Calculated properties

Within r²SCAN, a Ga atom (bonded to 4 O; 3.01 Å from the defect) at an O vacancy holding two H (charge 0; as two H on metals; the missing O was bonded to 1 In and 2 Ga; nearest metals Ga at 2.0 Å, In at 2.0 Å, Ga at 2.4 Å, Ga at 3.0 Å and Ga at 3.2 Å) in amorphous In-Ga oxide (In:Ga = 1:5) (remark: not checked against measurements; a learned potential made the glass; with the core hole its sign may differ) is found to have a Ga 1s binding energy shift without final-state effects, relative to the Ga average in the defect-free film of 0.05 eV and an initial-state Ga 1s core-level shift (CLS) from the same atom's binding energy in the pristine structure of 0.09 eV.
Within r²SCAN, a Ga atom (bonded to 4 O; to 5 O without the defect; 2.37 Å from the defect) at interstitial H (charge +1; as a hydroxyl; nearest metals Ga at 2.3 Å, Ga at 2.4 Å, Ga at 2.6 Å, Zn at 2.6 Å and Zn at 3.0 Å) in Ga-Zn-O in the amorphous phase (Ga:Zn at. ratio 2:1) (remark: not checked against measurements; a learned potential made the glass; without the cell's charged background, about 0.2 eV higher per unit of positive charge; with the core hole its sign may differ) is found to have a Ga 1s binding energy shift without final-state effects, relative to the Ga average in the defect-free film of 0.22 eV and an initial-state Ga 1s core-level shift (CLS) from the same atom's binding energy in the pristine structure of 0.25 eV.